DFT results

rSCAN gives Ge2 Mo1 Si2 V1 [Aem2] (remark: doubtful: it includes the strain energy of another functional's geometry) an energy of mixing ΔE_mix (reference states: VMoGe4 and VMoSi4, both in space group Cmme) of 31.61 meV/atom.